[DFT (r2SCAN)] trigonal YF3 (yttrium trifluoride) (No. 165): ω_LO,max = 503 cm^-1
[DFT (r2SCAN)] monoclinic AlTaO4 (aluminium tantalate) (No. 14), at 300 K: frequency below which phonons contribute 50% of κ_L = 86 cm^-1, frequency below which phonons contribute 90% of κ_L = 238 cm^-1
[r2SCAN+rVV10] monoclinic Mg(NO3)2·2H2O (No. 14): Mg root mean square displacement (1D RMSD) at 298 K = 0.106 angstrom, N root mean square displacement (1D RMSD) at 298 K = 0.110 angstrom, H root mean square displacement (1D RMSD) at 298 K = 0.207 angstrom, O root mean square displacement (1D RMSD) at 298 K = 0.132 angstrom
[DFT (r2SCAN)] scheelite-type zirconium germanate, at 300 K: median mean free path of heat carriers = 34 nm, median speed of heat-carrying phonons = 3.7 km s⁻¹, thermal-conductivity-weighted median phonon lifetime = 7.9 ps
[DFT (r2SCAN)] monoclinic HfCu2Te2Se (No. 12), at 300 K: frequency below which phonons contribute 50% of κ_L = 27 cm^-1, frequency below which phonons contribute 90% of κ_L = 62 cm^-1
[r2SCAN+U] rhombohedral TiNiY2O6 (No. 146): P_s = 63.2 μC/cm², switching energy barrier ΔE (upper limit) = 20.9 meV/atom, upper bound on the polar well depth = 20.9 meV/atom, upper limit of the intrinsic coercive field = 8.0 MV/cm, total-energy difference E(nonpolar reference) − E(polar) = 20.9 meV/atom
[DFT (r2SCAN)] β-lead(IV) oxide: D(E_F) with spin-orbit interaction = 0.05 per eV per atom
[HSE06 + spin-orbit coupling] tetragonal Zr2Sr3O7 (No. 139), electrons as charge carriers: highest power factor normalised by the relaxation time at room temperature = 5.7 ×10¹⁰ W/(m K² s), highest power factor normalised by the relaxation time at 600 K = 14 ×10¹⁰ W/(m K² s), highest power factor normalised by the relaxation time at 900 K = 26 ×10¹⁰ W/(m K² s)
[r2SCAN+rVV10] orthorhombic ThSe2 (thorium diselenide) (No. 62): Th root mean square displacement (1D RMSD) at 298 K = 0.088 angstrom, Se root mean square displacement (1D RMSD) at 298 K = 0.091 angstrom
[r2SCAN+rVV10] orthorhombic ZnTbCsSe3 (No. 63), at 600 K: phonon thermal conductivity along the a axis = 1.2 W/mK, lattice thermal conductivity along the b axis = 0.35 W/mK, lattice thermal conductivity along the c axis = 0.70 W/mK
[r2SCAN+U] tetragonal GaCoTeO6 (No. 102): Co root mean square displacement (1D RMSD) at 298 K = 0.047 angstrom, Ga root mean square displacement (1D RMSD) at 298 K = 0.056 angstrom, Te root mean square displacement (1D RMSD) at 298 K = 0.045 angstrom, O root mean square displacement (1D RMSD) at 298 K = 0.067 angstrom
[r2SCAN + spin-orbit coupling] AlB2-type zirconium diboride (remark: The undoped crystal's own electrons and holes change the coefficient by 10 μV/K or more up to 10²¹ per cm³ at 300 K, up to 10²¹ at 600 K and up to 10²¹ at 900 K, and the second set's often at heavier doping and lower temperature too. Those values, of which some even have their sign reversed, hang on the overlap, and on giving electrons and holes the same relaxation time. r2SCAN can close a real gap. HSE06 gives these bands no gap): Seebeck coefficient at zero doping and T = 300 K = -11 μV K⁻¹, Seebeck coefficient at zero doping and T = 600 K = -23 μV K⁻¹, Seebeck coefficient at zero doping and T = 900 K = -33 μV K⁻¹
[r2SCAN+rVV10 and r2SCAN] delta-GaSe (P63mc) (remark: signs depend on the cell's orientation): piezoelectric stress coefficient e15 = 0.01 C/m², piezoelectric stress coefficient e31 = 0.00 C/m², piezoelectric stress coefficient e33 = 0.01 C/m²
[DFT (r2SCAN)] RuB2-type osmium diboride: rms displacement of Os along the a axis at 298 K = 0.052 angstrom, rms displacement of Os along the b axis at 298 K = 0.049 angstrom, rms displacement of Os along c at 298 K = 0.040 angstrom, rms displacement of B along the a axis at 298 K = 0.063 angstrom, rms displacement of B along the b axis at 298 K = 0.059 angstrom, rms displacement of B along c at 298 K = 0.059 angstrom
[r2SCAN+rVV10] orthorhombic ScCoCsSe3 (No. 63): Cs root mean square displacement (1D RMSD) at 298 K = 0.141 angstrom, Co root mean square displacement (1D RMSD) at 298 K = 0.109 angstrom, Sc root mean square displacement (1D RMSD) at 298 K = 0.104 angstrom, Se root mean square displacement (1D RMSD) at 298 K = 0.104 angstrom
[r2SCAN+U and HSE06] orthorhombic VRbOF3 (No. 55): vibrational frequency with the highest IR intensity = 1014 cm^-1, intensity of the strongest infrared line = 455 km/mol, sum of infrared (IR) band intensities = 1914 km/mol, ω_LO,max = 1063 cm^-1
[DFT (r2SCAN)] rhombohedral Pd3Ca2O8 (No. 166): Ca root mean square displacement (1D RMSD) at 0 K = 0.045 angstrom, Pd root mean square displacement (1D RMSD) at 0 K = 0.030 angstrom, O root mean square displacement (1D RMSD) at 0 K = 0.052 angstrom
[r2SCAN + spin-orbit coupling] Na2Cu4S3 (C2/m), electrons (remark: The undoped crystal's own electrons and holes change the coefficient by 10 μV/K or more up to 10¹⁸ per cm³ at 300 K, up to 10²⁰ at 600 K and up to 10²⁰ at 900 K, and the second set's often at heavier doping and lower temperature too. Those values, of which some even have their sign reversed, hang on the gap, and on giving electrons and holes the same relaxation time. r2SCAN usually makes a gap too narrow. HSE06 gives these bands a gap of 0.78 eV): thermoelectric power (TEP) at 900 K with doping of 1e+18 per cubic centimetre = 54 μV K⁻¹, thermoelectric power (TEP) at 900 K with doping of 1e+19 per cubic centimetre = 34 μV K⁻¹, thermoelectric power (TEP) at 900 K with doping of 1e+20 per cubic centimetre = -110 μV K⁻¹, thermoelectric power (TEP) at 900 K with doping of 1e+21 per cubic centimetre = -81 μV K⁻¹
[HSE06 + spin-orbit coupling] tetragonal LiInO2 (lithium indium oxide) (No. 141), electrons as charge carriers: highest power factor normalised by the relaxation time at room temperature = 2.3 ×10¹⁰ W/(m K² s), highest power factor normalised by the relaxation time at 600 K = 6.4 ×10¹⁰ W/(m K² s), highest power factor normalised by the relaxation time at 900 K = 12 ×10¹⁰ W/(m K² s)
[r2SCAN+U] orthorhombic Fe2GdBaO5 (No. 51), at 300 K: phonon frequency below which 50% of the heat is carried for a grain size of 100 nm = 72 cm^-1, phonon frequency below which 90% of the heat is carried for a grain size of 100 nm = 319 cm^-1
[r2SCAN+U and HSE06] monoclinic Ni2Ge3O8 (No. 12): ε_inf = 3.77, ionic dielectric constant ε_ion = 5.94, refractive index = 1.94, refractive index anisotropy (Δn) = 0.080, sub-bandgap reflectance = 0.103, clamped-ion polarisability = 15.2 Å³ per formula unit
[r2SCAN+U] cubic NiMg6O8 (No. 225): specific heat c_v at 298 K = 0.803 J g⁻¹ K⁻¹
[DFT (r2SCAN)] BaMg3GeN4 (Cm), at 300 K: phonon thermal conductivity along the a axis = 5.7 W/mK, lattice thermal conductivity along the b axis = 9.7 W/mK, lattice thermal conductivity along the c axis = 5.4 W/mK
[r2SCAN and r2SCAN+rVV10] triclinic C12H10Cl2HgN2O4 (No. 2): ω_LO,max = 3193 cm^-1